Simulation summary

formula  space group  system  method  remark  result
intermetallic TiRuNiIr  No. 99  -  PET-OMat-S (machine-learned potential)  -  elastic constant C11 177.8 GPa; elastic constant C12 246.5 GPa; elastic constant C13 215.8 GPa; elastic constant C33 304.8 GPa; elastic constant C44 98.12 GPa
WCrS2Se2  No. 156  biaxially strained by -3% in the (0001) plane, cell otherwise fixed  PBE+D3(BJ)  without LO-TO splitting  highest zone-center phonon frequency 482 cm⁻¹
LiAlHf2O6 (lithium aluminum hafnium oxide)  No. 25  keeping the LiAlTi2O6 lattice  r²SCAN  -  hole mass (harmonic mean over directions) 2.766 m_e
AgF  Pm-3m  -1% biaxial strain in the (001) plane  PET-OMat-S (machine-learned potential)  -  lowest optical phonon at the zone centre (negative if imaginary) 128.6 cm⁻¹